DFT results

a near-interface Ge vacancy in a pseudomorphic Si$_{0.75}$Ge$_{0.25}$/Si(001) heterostructure (7.6 Å into Si$_{0.75}$Ge$_{0.25}$ from interface 1, local environment 2 Ge + 2 Si) was studied in DFT-HSE06 (remark: one site in one model; this method missed its lab check), where its transition level above valence band of Si0.75Ge0.25 (0/-1) equals 0.47 eV, its transition level below conduction band of Si0.75Ge0.25 (0/-1) equals 0.44 eV, its transition level above valence band of Si (0/-1) equals 0.73 eV and its transition level below conduction band of Si (0/-1) equals 0.40 eV.
an O vacancy near the interface of SiO$_2$ on Si$_{0.75}$Ge$_{0.25}$(110) at the in-plane lattice constant of Si (interface 2, depth 5.5 Å into a-SiO$_2$, 2 silicon neighbors) was studied in DFT-HSE06 (remark: one site in one model; one charge is only metastable; this method missed its lab check), where its transition level above valence band of Si0.75Ge0.25 (+1/0) equals -1.68 eV, its transition level below conduction band of Si0.75Ge0.25 (+1/0) equals 2.58 eV, its transition level above valence band of amorphous SiO2 (+1/0) equals 2.18 eV and its transition level below conduction band of amorphous SiO2 (+1/0) equals 5.30 eV.